Calculated properties

Zn4Pb2Se4TeS [Cm, no. 8], on the lattice of Zn4Hg2Se4TeS by HSE06 hybrid DFT => computed bandgap energy 0.8 eV
Na4H2ClBr [P2/m, no. 10], at 6 GPa by DFT (PBEsol) => computed bandgap energy 4.0 eV